wurtzite GaN in P63mc, Ca on Ga's site next to Cd on Ga's site, net spin 1 μB at charge +1 and 0 μB at charge 0 / r2SCAN meta-GGA (remark: the spin is unsure; may be a broken-symmetry spin state; one charge would lose its carrier to a band; depends on the cell's size) / ΔQ (+1/0): 0.49 amu^½ Å / largest atom displacement on changing charge state, +1/0: 0.04 Å
sinoite (Si2N2O), point defect Sb_Si, spin magnetic moments of 1 and 0 μB in charge states -2 and -3, respectively, metastable in charge state -2 / r2SCAN meta-GGA (remark: one charge is never the lowest (negative U); the same atoms are lower as another defect) / ΔQ (-2/-3): 3.05 amu^½ Å / largest atom displacement on changing charge state, -2/-3: 0.46 Å
Ga1 In1 O4 Zn1 in P2/m, #10, Al_Zn-Vac_Ga, no cation disorder, net spin moment per supercell 1 μB in charge state -1 and 0 μB in charge state -2 / DD-r2SCAN (remark: one charge is never the lowest (negative U); the same atoms are lower as another defect) / ΔQ (-1/-2): 3.28 amu^½ Å / largest atom displacement on changing charge state, -1/-2: 0.20 Å
cubic In2O3, Hf_In-Vac_O, In site with 6 O ligands, mean bond length 2.19 Å, net spin moment 0 μB when the charge is +3 and 1 μB when it is +2 / r2SCAN meta-GGA (remark: the pair isn't bound at some charges) / ΔQ (+3/+2): 2.53 amu^½ Å / largest atom displacement on changing charge state, +3/+2: 0.14 Å